1. elementary step Ti(NH)Cl* + H* → Ti(NH)* + HCl* on N/Ti-terminated TiN(100): rev-vdW-DF2 (remark: the saddle is only one stage's, and another may be higher; freeing the products takes more than this barrier; DFT didn't follow the whole path; a reactant or product has no intact minimum) Ti-Cl bond length in the transition state (breaking bond) 2.40 angstrom, Cl-H bond length in the transition state (forming bond) 1.59 angstrom, ν‡ (magnitude of the imaginary frequency, fixed slab) 558 cm-1, total net Bader charge of the adsorbed species in the TS geometry -0.21 e, zero-point energy contribution to the forward activation barrier -0.13 eV